Calculated properties

rearranged form of amorphous HfO2 with F, then modified (added HF: 0.8 per nm²), recoil ejection of H from the surface, momentum imparted along the outward normal to H lying 2.64 Å below the uppermost atom and held to the surface by 1 H-O bond, 1.19 nm² surface cell at 0 K
functional: r2SCAN molecular dynamics
remark: not checked against measurements; a learned potential made the glass
energy threshold for recoil-induced ejection (E_thr): 7.75 eV
recoil threshold in units of the frozen-atom removal energy: 1.42

monoclinic ZrO2 (P2_1/c, #14), Te(O) defect, charge +1, spin 1/2, on the O site with 3 Zr at a mean 2.09 Å, about C1 symmetry, nucleus: O with 3 Zr at 2.07 to 2.22 Å, 3.03 Å from the atom with the most spin
functional: r2SCAN on HSE06 geometries
remark: this charge is never the stable one; in a test radical the isotropic part was over 25% off the all-electron value
Fermi contact hyperfine coupling a_iso of ¹⁷O: -7.67 MHz
¹⁷O anisotropic HFCC A_aniso (A∥ = A_iso + 2A_aniso): -2.97 MHz

ordered GeSe0.25S0.75 (P-1, #2), O(i) defect, ordered structure, atoms exchanged with the bulk elements
functional: rev-vdW-DF2 with HSE06 band edges
remark: a lower state may be missing; not checked against measurements
defect formation energy at mid-gap: -1.18 eV
thermodynamically stable charge state at E_F = E_VBM + E_g/2: 0.00 e

gaseous ZnMe(CH2Ph), name: (benzyl)(methyl)zinc
functional: G0W0@ωB97X-D3(BJ)//ωB97X-D3(BJ)
binding energy of occupied level 1, counted from the highest, with levels of like energy grouped: 8.0 eV

a-InGaZnO (In:Ga:Zn = 2:3:1), O atom (of those within 4 Å) whose 1s level changes most at an O vacancy (charge 0)
functional: LAK with a full core hole on r2SCAN geometries
remark: such values missed their lab check; a learned potential made the glass; some sites may ionize in a larger cell; some sites include a lasting rearrangement of the glass
average O K-edge NEXAFS onset energy (3 sites each bonded to 3 In and 1 Zn, 0.25 Mb cross-section criterion, 1 eV broadening, aligned using the experimental ZnO peak): 531.26 eV
average O K-edge NEXAFS onset energy (5 sites each bonded to 1 In and 2 Ga, 0.25 Mb cross-section criterion, 1 eV broadening, aligned using the experimental ZnO peak): 531.77 eV
site-averaged O K-edge XANES onset energy (4 sites with 1 In, 1 Ga, and 1 Zn nearest neighbors, 0.25 Mb cross-section criterion, 1 eV broadening, energy scale aligned with the measured ZnO peak): 531.66 eV
site-averaged O K-edge XANES centroid (32 sites, range 528–548 eV, broadening 1 eV, aligned to the experimental ZnO peak): 538.47 eV
O K-edge absorption centroid (528–548 eV, 1 eV broadening, calibrated to the measured ZnO peak, minimum over 32 sites): 537.94 eV
O K-edge absorption centroid (528–548 eV, 1 eV broadening, calibrated to the measured ZnO peak, maximum over 32 sites): 539.25 eV

SiH2(NEt2)2 adsorbed on 4H-SiC(0001), with one H on each top Si atom, non-dissociative adsorption, θ = 0.64 nm⁻²
functional: HSE06-D3//r2SCAN+rVV10
remark: not checked against measurements
adsorption energy, negative when adsorption is favourable: -0.67 eV

amorphous In-Ga oxide (In:Ga = 1:5), O atom (bonded to 1 In and 2 Ga at 1.82 to 2.05 Å), defect-free, quenched sample 5
functional: r2SCAN with semicore states
remark: such values missed their lab check; a learned potential made the glass; the sign means little, as η is near 1
C_Q(¹⁷O): 4.79 MHz

Pt(111)-supported Pd6 cluster, lowest in energy among the flat-lying isomers
functional: r2SCAN+rVV10
min. d(Pd–Pd), intracluster: 2.71 angstrom
d_min(Pt_surf): 2.62 angstrom
cluster charge by Bader (QTAIM) partitioning: 0.31 e
Σm_Hirshfeld over the cluster atoms (spin only): 0.6 Bohr magnetons
cluster/support interaction energy with the isolated cluster kept at its adsorbed geometry (positive for attraction): 14.37 eV

shorted capacitor of polar (Pca21) Hf0.5Zr0.5O2 (001) on Ti-ended TiN(111) and under Ir(111), 8 cation planes thick, ordered alloy, rock-salt TiN and fcc Ir strained to fit the film, abrupt single-domain model, polarization counted from cubic fluorite, polarized toward the top interface, planes counted from the interface that the polarization points away from
functional: r2SCAN+rVV10
remark: not checked against measurements; the top electrode is strained by up to 6.9%
layer-resolved density of states at E_F for cation layer 1: 0.15 per eV per cation
layer-resolved density of states at E_F for cation layer 2: 0.0056 per eV per cation
layer-resolved density of states at E_F for cation layer 3: 0.00047 per eV per cation
layer-resolved density of states at E_F for cation layer 4: 4e-05 per eV per cation
layer-resolved density of states at E_F for cation layer 5: 2.8e-05 per eV per cation
layer-resolved density of states at E_F for cation layer 6: 0.00041 per eV per cation

theta-Al2O3, nearest-neighbor Be(Al)–V(Al) pair, in the lowest-energy configuration along its migration path
functional: r2SCAN
remark: the pair may not be bound; a rival form or path lies close; an unsure charge correction; not checked against measurements
Ω_rel for q = -4 with E_F at the valence-band maximum: -3.5 Å^3
charge-state -4 relaxation volume, Fermi level pinned to the conduction band edge: -32.3 Å^3

one additional S atom incorporated in an amorphous WSi2 matrix, in one cell, at the highest saddle of the easiest endless path, with nearby atoms Si 2.17, W 2.36, W 2.37, Si 2.45, W 2.78 Å away, without zero-point energy
functional: PBEsol on rescaled r2SCAN geometries
remark: not checked against measurements; for H in metallic glasses such barriers are mostly above the measured ones; a learned potential made the glass
E_a,perm (per atom, vs. triplet S2 gas): 2.29 eV

TiO2 in the anatase structure with 1 Ti vacancy accompanying 4 Ti-site P per 12 formula units, stress-free P1 structure, lowest-energy arrangement identified
functional: r2SCAN+rVV10
remark: not checked against measurements; the anatase cell is partly reconstructed
P effective coordination number: 4
largest P displacement magnitude u_max from ideal positions: 0.96 angstrom
largest O displacement magnitude u_max from ideal positions: 1.81 angstrom

non-crystalline In-Ga oxide of metal composition In:Ga = 1:2, Ga atom (bonded to 4 O; 3.27 Å from the defect) at interstitial H (charge -1; as H on metal; nearest metals Ga at 1.5 Å, Ga at 1.9 Å, Ga at 2.8 Å, In at 3.0 Å and Ga at 3.1 Å)
functional: r2SCAN
remark: not checked against measurements; a learned potential made the glass; usually not the lowest form at this charge; without the cell's charged background, about 0.2 eV higher per unit of positive charge; with the core hole its sign may differ
initial-state Ga 1s binding energy relative to the average for gallium in the defect-free film: 0.11 eV
Ga 1s binding energy shift in the initial-state approximation, relative to the same atom without the defect: -0.02 eV

Ge dangling bond (backed by two Ge and one Si) with added SH near the interface of SiO2 on relaxed Si0.25Ge0.75(001), in the Si0.25Ge0.75, 0.5 Å away from interface 2
functional: TASK
remark: one site in one model; shallow levels aren't counted; a lower structure may be missing; its depth differs with its charge
stable charge state across the Si0.25Ge0.75 band gap: 0.00 e

a-InGaZnO (In:Ga:Zn = 3:1:1), O atom (bonded to 3 In; 3.58 Å from the defect) at an O vacancy (charge +2; the missing O was bonded to 3 In and 1 Zn; nearest metals Zn at 2.1 Å, In at 2.3 Å, In at 2.4 Å, In at 2.6 Å and Ga at 3.8 Å)
functional: LAK on r2SCAN geometries
remark: such values missed their lab check; a learned potential made the glass
C_Q(¹⁷O): 4.96 MHz

Ge_Rh at the Σ5 (310)[001] STGB of CsCl-type RhAl, most stable solute configuration, Γ = 1/0.84 atoms/nm²
functional: r2SCAN
shortest Ge-Rh distance from the solute: 2.39 angstrom
shortest Ge-Al distance from the solute: 2.64 angstrom
Ge solute charge from Bader analysis: -0.59 e
Voronoi polyhedral volume of the Ge solute atom: 15.2 Å^3

TiSi2 (Cmcm, #63), free-standing 1.51 nm diameter [001] nanowire, 45-atom Ti15Si30 repeat unit
functional: RPBE on rescaled r2SCAN geometries
remark: not checked against measurements
formation energy per atom relative to the parent bulk crystal at 0 K: 0.387 eV atom⁻¹
effective surface energy γ_eff at 0 K (excess energy per nominal area): 1.62 J m⁻²

amorphous Ru36Al24O40 (a-Ru36Al24O40), formed by rapid cooling of the melt
functional: PBEsol
remark: its elements have begun to separate, so it may depend on the cell's size; a learned potential made the glass
typical Al–Al nearest-neighbor distance: 2.77 angstrom
typical distance from Al to its nearest Ru neighbor: 3.12 angstrom
typical distance from Al to its nearest O neighbor: 1.76 angstrom
typical Ru–Ru nearest-neighbor distance: 2.46 angstrom
typical distance from Ru to its nearest O neighbor: 2.23 angstrom
typical O–O nearest-neighbor distance: 2.52 angstrom

ordered Hf0.5Zr0.5O2 (Pc, #7), nearest-neighbor Ga(Hf)–Sc(Hf) pair, polar orthorhombic phase, Hf and Zr in alternate (001) planes, charge -1, spin 1/2, about C1 symmetry, nucleus: Ga with 6 O at 1.98 to 2.06 Å, part of the defect, 2.0 Å from the atom with the most spin
functional: PBEsol on HSE06 geometries
remark: this charge is never the stable one
⁶⁹Ga nuclear quadrupole coupling eQV_zz/h: 11.4 MHz
N↑ − N↓ in the atom's Voronoi cell: -0.007 electrons

HfSiO4 (amorphous), reaction Si-O + CH3OH → Si-OCH3 + H-O of one molecule with one Si-O bond, for cleavage of one typical 1.63 Å bond between the Si under attack (bound to 4 O) and the departing O (bound to 1 Si and 1 Hf, bond angle 137°)
functional: transition-state theory on r2SCAN+rVV10
remark: not checked against measurements; a learned potential made the glass; other bonds change too; the search is unsure in glasses with a metal; the highest of 2 saddles; includes the molecule's move from another atom, where it may react more easily; the attacked bond doesn't fully break; a higher saddle may lie on the way; no tunnelling or back reaction
intrinsic rate constant at 400 °C with the molecule in place at the bond (log10 of the value in s⁻¹): -2.1
intrinsic rate constant at 900 °C with the molecule in place at the bond (log10 of the value in s⁻¹): 4.1

gaseous CCl2, name: dichloromethylene
functional: binary-encounter-Bethe (BEB) theory on G0W0 levels//ωB97X-D3(BJ)
remark: not checked against measurements
position of the maximum in the electron ionisation cross-section: 71 eV

β-Si3N4, Tc(Si) defect, charge 0, spin 1/2, about Cs symmetry, nucleus: Tc with 4 N at 1.87 to 2.02 Å, part of the defect and with the most spin
functional: HSE06
N↑ − N↓ in the atom's Voronoi cell: 0.736 electrons
N_s↑ − N_s↓ in the atom's PAW sphere: 0.003 electrons
d contribution to the site's PAW-sphere spin magnetisation: 0.690 electrons

w-AlN, nearest-neighbor Ca(Al)–Hf(Al) pair, charge state 0
functional: r2SCAN
remark: such values missed their lab check, which had only other elements
initial-state Al 2p core-level shift ΔE_B with respect to the perfect crystal for the atom at 3.8 Å from the defect centre: 0.36 eV
initial-state Al 2p core-level shift ΔE_B with respect to the perfect crystal for the atom at 4.2 Å from the defect centre: -0.31 eV
initial-state Al 2p core-level shift (CLS) in binding energy vs. pristine bulk, mean over 2 atoms 4.5 Å from the defect centre: 0.23 eV
initial-state Al 2p core-level shift (CLS) in binding energy vs. pristine bulk, mean over 2 atoms 4.6 Å from the defect centre: -0.22 eV
initial-state Al 2p core-level shift ΔE_B with respect to the perfect crystal for the atom at 6.2 Å from the defect centre: 0.38 eV

a single Mo adatom on Cu(100) with Cr in a quarter of its top layer
functional: RPBE
remark: the same calculation in r2SCAN+rVV10 missed its lab check on metal adatoms; functionals disagree on its spin; the added element's arrangement is assumed
adsorption energy relative to the free atom (negative = bound): -3.203 eV